First-principles data

SrCrF4 (strontium chromium fluoride) (I4/mcm, tetragonal)
functional: r2SCAN+U
bulk modulus: 72 GPa

Hf3AuN (hafnium gold nitride) (Cmcm, orthorhombic), (010) surface
functional: r2SCAN meta-GGA
work function: 4.7 eV

MgCd2Te3 (magnesium cadmium telluride) (Cc, monoclinic), (010) surface
functional: the study of adsorption in HSE06+D4 (starting from r2SCAN+rVV10's structures)
adsorption energy of O by HSE06+D4: 1.57 eV
adsorption energy of S by HSE06+D4: 0.33 eV
adsorption energy of O less that of S by HSE06+D4: 1.237 eV

Sr-Ac-In compound SrAcIn (P63/mmc, hexagonal), (11-20) surface
functional: r2SCAN meta-GGA
surface energy: 0.8 J/m²

stannite ZnCu2GeTe4, (001) surface
functional: r2SCAN+rVV10
surface energy: 0.5 J/m²

SbAsS3 (Pnma, orthorhombic)
functional: r2SCAN+rVV10
energy of formation: -0.2 eV per atom

Mg5SeS4 (R-3m, rhombohedral), neutral Mg monovacancy, Mg-rich conditions
functional: r2SCAN meta-GGA
defect formation energy: 4.5 eV

Zn3Mn9O16 (P-4m2), (211) surface
functional: r2SCAN meta-GGA
remark: may be polar
surface energy: 1.3 J/m²